[N12-SX] LaSrAsS (space group R3m), (11-20) face, film 4.3 angstroms in thickness: CBM depth below vacuum = 1.8 eV
[MACE-MPA-0 (machine-learned potential)] Ni4Fe (space group I4/m): K0 = 202 GPa
[BEEF-vdW] NiSi2, (311) film, about 15 Å thick, with Al for the outermost Si: work function φ = 4.9 eV
[TASK] Sr2SeI2 (space group C2/m): computed electronic band gap = 4.5 eV
[r2SCAN+D3(BJ)] TaMoSe3Te (space group Cm): unit-cell edge length a = 13.42 Å, length of lattice vector b = 3.437 Å, lattice parameter c = 11.85 Å, mass density = 7.823 g cm⁻³, average nearest-neighbor distance = 2.578 Å, cell angle beta (conventional cell) = 94.88 °
[MS1] Ba3As2S8 (space group P-3m1): E_f = -1.2 eV/atom
[MACE-MPA-0 (machine-learned potential)] FeRuSrGe2 (space group I-4m2), neutral Fe vacancy (VFe), relative to the pure elements, supercell of 25 atoms: defect formation enthalpy ΔHf = 0.4 eV
[DFT (PBEsol)] Cu4RuY5, (110)-oriented slab, around 7 angstroms thick, outermost copper swapped out for gold: work function φ = 3.5 eV
[r2SCAN meta-GGA] Sn2RuY, (001)-oriented slab, thickness: approx. 11 Å, indexing: ordered cell, substitution: Ga for outermost Sn: work function φ = 4.3 eV
[SevenNet-0 (machine-learned potential)] BaPdO3 (space group P63mc): volume per atom = 16 Å³/atom
[DFT (PBEsol)] ZnRh5Fe4 (space group P4/mmm): magnetic moment = 1.7 μB/atom
[DFT-LDA] RuZr6Se2 (space group P-62m): E_f = -0.8 eV/atom